First-principles data

Within r2SCAN meta-GGA, a substitutional Cl impurity at the Te site neighboring a substitutional As impurity at the Te site (Cl$_\text{Te}$–As$_\text{Te}$) in zincblende CdTe (charge state 0) (remark: such values missed their lab check, which had only other elements) is found to have an initial-state Te 3d core-level binding-energy shift relative to the perfect crystal, averaged over 2 atoms 6.0 Å from the defect center of 0.09 eV, an average initial-state Te 3d core-level shift (CLS, binding-energy scale) from pristine bulk for 2 atoms in the shell 6.1 Å from the defect center, lower in value of the shell's 2 environments of -0.11 eV, a Te 3d BE shift vs. defect-free bulk in the initial-state approximation (single atom 6.1 Å from the defect centre, higher-valued of 2 environments at this distance) of 0.12 eV, a Te 3d binding energy shift relative to defect-free bulk in the initial-state approximation (single atom 6.9 Å from the defect centre) of 0.10 eV and a Te 3d binding energy shift relative to defect-free bulk in the initial-state approximation (single atom 7.1 Å from the defect centre) of -0.12 eV.